melt-quenched amorphous InGaZnO4 (quench rate 270 K/ps), In atom (bonded to 5 O; 3.69 Å from the defect) at interstitial H (charge +1; as a hydroxyl; nearest metals Zn at 2.3 Å, In at 2.5 Å, Zn at 2.8 Å, In at 2.9 Å and Zn at 3.1 Å) / DFT (r2SCAN) (remark: such values missed their lab check, which had only other elements; a learned potential made the glass) / quadrupole coupling C_Q of ¹¹⁵In: 190 MHz / field-gradient asymmetry η: 0.85
indium zinc oxide (amorphous, 1 In per 1 Zn), In atom (neighbours O at 2.14, 2.17, 2.25, 2.32 and 2.41 Å; H at 1.81 Å; nearest metal Zn at 3.06 Å; 1.81 Å from the defect) at an O vacancy holding two H (charge 0; as two H on metals; the missing O was bonded to 4 In; nearest metals In at 2.1 Å, In at 2.2 Å, In at 2.2 Å, In at 2.3 Å and Zn at 3.5 Å) / HSE06 on r2SCAN geometries (remark: such values missed their lab check, which had only other elements; a learned potential made the glass) / quadrupole coupling C_Q of ¹¹⁵In: -317 MHz / field-gradient asymmetry η: 0.46